First-principles data

Formula  Case  Method  Remark  Result
non-crystalline Al₂O₃ with 7.2 surface OH groups per square nanometer  inhibitor layer of (dimethylamino)trimethylsilane (bound by SiMe3(NMe2) + H* → SiC3H9* + C2H7N), 1.11 nm² cell  optB88-vdW//r2SCAN+rVV10  r2SCAN+rVV10 missed its lab check on layers' densities and losses; one patch of a glass that a learned potential made; the slab has a lower form  saturation coverage (until sites run out or further molecules gain over 0.5 eV less than the first) 2.7 molecules per nm²
non-crystalline SiO₂ with 4.1 surface OH groups per square nanometer  inhibitor layer of aniline (bound by aniline + OH* → C6H6N* + H2O), 1.45 nm² cell  ωB97M-V//r2SCAN+rVV10  r2SCAN+rVV10 missed its lab check on layers' densities and losses; one patch of a glass that a learned potential made; the full layer is unfavourable at 200 °C and 100 Pa; the slab has a lower form; this layer may not form  saturation coverage (until sites run out or further molecules gain over 0.5 eV less than the first) 3.4 molecules per nm²
bare W(110) surface  inhibitor layer of butanethiol (bound by BuSH → C4H9* + S* + ½ H2), 1.48 nm² cell  optB88-vdW//r2SCAN+rVV10  r2SCAN+rVV10 missed its lab check on layers' densities and losses; the first product reacted further; this form may be reached only by further steps  saturation coverage (until sites run out or further molecules gain over 1.5 eV less than the first) 3.4 molecules per nm²
non-crystalline HfO₂ with 6.7 surface OH groups per square nanometer  inhibitor layer of HCOOH (bound by HCOOH + OH* → CHO2* + H2O), 1.19 nm² cell  HSE06-D3(BJ)//r2SCAN+rVV10  r2SCAN+rVV10 missed its lab check on layers' densities and losses; one patch of a glass that a learned potential made  saturation coverage (until sites run out or further molecules gain over 1.0 eV less than the first) 6.7 molecules per nm²
clean TiN(100)  inhibitor layer of trichloro(propyl)silane (bound by Si(nPr)Cl3 → SiC3H7Cl2* + Cl*), 1.78 nm² cell  r2SCAN+rVV10  this method missed its lab check on layers' densities and losses; its electronic state is in doubt  saturation coverage (until sites run out or further molecules gain over 0.6 eV less than the first) 1.7 molecules per nm²
bare Cu(111) surface  inhibitor layer of FC6H4NH2 (bound by FC6H4NH2 → C6H5NF* + ½ H2), 1.48 nm² cell  RPBE//r2SCAN+rVV10  r2SCAN+rVV10 missed its lab check on layers' densities and losses; the full layer is unfavourable at 200 °C and 100 Pa  saturation coverage (until sites run out or further molecules gain over 0.5 eV less than the first) 4.0 molecules per nm²
bare Mo(110)  inhibitor layer of diethyl disulfide (bound by Et2S2 → 2 C2H5S*), 1.54 nm² cell  rev-vdW-DF2//r2SCAN+rVV10  r2SCAN+rVV10 missed its lab check on layers' densities and losses  saturation coverage (until sites run out or further molecules gain over 2.1 eV less than the first) 2.6 molecules per nm²
bare Ru(0001) surface  inhibitor layer of hexanethiol (bound by HexSH → C6H13S* + ½ H2), 1.57 nm² cell  RPBE//r2SCAN+rVV10  r2SCAN+rVV10 missed its lab check on layers' densities and losses  saturation coverage (until sites run out or further molecules gain over 2.0 eV less than the first) 5.7 molecules per nm²
OH-covered wurtzite CoO(0001) (5.7 bridging OH/nm²) as a model for the native oxide on Co  inhibitor layer of acetic acid (bound by AcOH + OH* → C2H3O2* + H2O), 1.40 nm² cell  rev-vdW-DF2//r2SCAN+rVV10  r2SCAN+rVV10 missed its lab check on layers' densities and losses; this method nearly closes the oxide's gap  saturation coverage (until sites run out or further molecules gain over 1.0 eV less than the first) 5.7 molecules per nm²
Si(100)-(2×1), with one H on each dimer atom  inhibitor layer of ethanol (bound by EtOH → C2H5O* + H*, opening a bond of the surface), 1.18 nm² cell  optB88-vdW//r2SCAN+rVV10  r2SCAN+rVV10 missed its lab check on layers' densities and losses; this layer may not form  saturation coverage (until sites run out or further molecules gain over 0.5 eV less than the first) 3.4 molecules per nm²
hydroxylated rutile SnO2(110), with 4.7 terminal OH and 4.7 bridging OH per nm²  inhibitor layer of butanethiol (bound by BuSH + OH* → C4H9S* + H2O), 1.29 nm² cell  optB88-vdW//r2SCAN+rVV10  r2SCAN+rVV10 missed its lab check on layers' densities and losses; this layer may not form  saturation coverage (until sites run out or further molecules gain over 0.5 eV less than the first) 3.1 molecules per nm²
hydroxylated (0001) face of hexagonal La₂O₃ at an areal OH density of 10.0 nm⁻²  inhibitor layer of butanethiol (bound by BuSH + OH* → C4H9S* + H2O), 1.20 nm² cell  HSE06-D3(BJ)//r2SCAN+rVV10  r2SCAN+rVV10 missed its lab check on layers' densities and losses; the slab has a lower form  saturation coverage (until sites run out or further molecules gain over 1.0 eV less than the first) 5.8 molecules per nm²
amorphous Si₂N₂O functionalized with NH₂ at 1.7/nm², OH at 3.4/nm² and NH at 3.4/nm²  inhibitor layer of (dimethylamino)trimethylsilane (bound by SiMe3(NMe2) + H* → SiC3H9* + C2H7N), 1.18 nm² cell  optB88-vdW//r2SCAN+rVV10  r2SCAN+rVV10 missed its lab check on layers' densities and losses; one patch of a glass that a learned potential made; the slab has a lower form  saturation coverage (until sites run out or further molecules gain over 0.6 eV less than the first) 2.5 molecules per nm²
amorphous-like RuO₂ layer on Ru(0001) with 3.8 surface OH per nm² (modelling Ru's native oxide)  inhibitor layer of aniline (bound by aniline + OH* → C6H6N* + H2O), 1.57 nm² cell  rev-vdW-DF2//r2SCAN+rVV10  r2SCAN+rVV10 missed its lab check on layers' densities and losses; its electronic state is in doubt; one patch of a glass that a learned potential made; sensitive to the site  saturation coverage (until sites run out or further molecules gain over 0.6 eV less than the first) 3.8 molecules per nm²
bare Pt(111) surface  inhibitor layer of (dimethylamino)trimethylsilane (bound by SiMe3(NMe2) → SiC5H14N* + ½ H2), 1.67 nm² cell  optB88-vdW//r2SCAN+rVV10  r2SCAN+rVV10 missed its lab check on layers' densities and losses  saturation coverage (until sites run out or further molecules gain over 0.8 eV less than the first) 1.8 molecules per nm²